DFT results

1. Ta<sub>5</sub>Mo<sub>11</sub> [Pm, #6]: r²SCAN+DMFT at 600 K with a fixed double counting magnetic-ion contribution to the states at the poorer edge of the DMFT gap (0 if there is no gap or a wide band sets it) 0.00 %
2. ordered Mg<sub>0.5</sub>Zn<sub>0.5</sub>Se [I-42d, #122]: DFT (r2SCAN) magnetization M 0.00 μ_B/atom
3. ZnGaAlTe<sub>4</sub> [I-4, #82]: AFQMC on cohesion (against r²SCAN+rVV10) auxiliary-field quantum Monte Carlo correction to the cohesive energy -0.13 eV/atom
4. Nd<sub>3</sub>Pt<sub>8</sub>Ga<sub>3</sub>(20-1) surface [C2/m, #12]: DFT (r2SCAN) surface energy 1.18 J/m²
5. Ca4TeS3 [Pm-3m]: diffusion Monte Carlo on cohesion (with LDA's fixed nodes, against r²SCAN) diffusion Monte Carlo correction to the cohesive energy -0.16 eV/atom
6. TaFeP [Pnma, #62]: DFT (r2SCAN) mass per unit volume 11.92 g/cm^3, energy above the lowest-energy combination of other phases -47 meV/atom, atomization energy per atom 6.07 eV/atom, density of states at the Fermi energy 0.23 per eV per atom
7. LiInTe<sub>2</sub> [I-42d, #122]: HSE06+D3 V/N 30.8 A^3/atom
8. YNi<sub>3</sub>Si<sub>3</sub> [I4/mmm, #139]: DFT (r2SCAN) calculated energy gap 0.00 eV
9. Mg2VO3 [P-3m1]: r²SCAN+DMFT at 600 K, paramagnetic maximum root-mean-square z component of the instantaneous local moment in DMFT 2.96 Bohr magnetons, maximum persistent local magnetic moment along one axis in the paramagnetic state (DMFT) 2.88 Bohr magnetons, paramagnetic bandgap E<sub>g</sub> calculated with DMFT 3.29 eV
10. RbB<sub>6</sub> [Pm-3m, #221]: DFT (r2SCAN) formation energy from the elements -0.01 eV/atom
11. ThSe<sub>2</sub>Br<sub>2</sub> [P-1, #2]: r²SCAN+rVV10 mass per unit volume 5.60 g/cm^3, energy above the lowest-energy combination of other phases 16 meV/atom, atomization energy per atom 4.55 eV/atom
12. Mn<sub>2</sub>Co<sub>3</sub>Al [Cmmm, #65]: DFT (r2SCAN) formation energy from the elements -0.27 eV/atom
13. Ag<sub>2</sub>ZnGeTe<sub>4</sub> [I-4, #82]: HSE06+D3 V/N 29.1 A^3/atom
14. K<sub>2</sub>NaAlO<sub>3</sub> [P-1, #2]: DFT (r2SCAN) formation energy from the elements -2.20 eV/atom
15. orthorhombic HoAlO<sub>3</sub>(001) surface: r²SCAN+U surface energy 1.89 J/m²
16. La<sub>3</sub>Mn<sub>4</sub>Sn<sub>4</sub> [Immm, #71]: r²SCAN+DMFT at 600 K with a fixed double counting magnetic-ion contribution to the states at the poorer edge of the DMFT gap (0 if there is no gap or a wide band sets it) 0.00 %, site-averaged persistent magnetic moment μ_Mn in DMFT 3.73 Bohr magnetons